Simulation summary

## Pt (space group Fm-3m), one iodine atom captured by a single vacancy, equilibrium vacancies, 1 bar HI + 1 bar H2, compound formation excluded
r2SCAN+rVV10 on rescaled r2SCAN geometries results
remark: not checked against measurements; run without spin, though r2SCAN would give the crystal moments
log₁₀ ceq (dissolved I atoms per host atom, T = 100 °C): -37.5
log₁₀ ceq (dissolved I atoms per host atom, T = 400 °C): -22.7
log₁₀ ceq (dissolved I atoms per host atom, T = 800 °C): -15.8